GaInZnO4 (space group No. 160), Se-on-O substitution, 1×10²⁰ cm⁻³ neutral defects on Ga1Zn3-coordinated oxygen sites of the ordered structure; PBEsol (partly with r2SCAN force constants) + T-matrix and Boltzmann transport (remark: the same calculation in r2SCAN missed its lab check; the real, disordered material conducts heat much less well); 300 K lattice thermal conductivity k⊥c: 19.2 W m⁻¹ K⁻¹; κph(300 K) along c: 15.6 W m⁻¹ K⁻¹
amorphous SiO2 with 4.1 OH/nm², reaction O-[C3H9Si]* + MoO2Cl2 → O-MoOCl2(O[C3H9Si])* at a full inhibitor layer of (dimethylamino)trimethylsilane (bound by SiMe3(NMe2) + H* → SiC3H9* + C2H7N; 2.8 per nm²), supercell area of 1.45 nm²; HSE06-D3(BJ)//r2SCAN+rVV10 (remark: not checked against measurements; one patch of a glass that a learned potential made; the slab has a lower form); energy change of reaction from isolated reactants to adsorbed products: -0.37 eV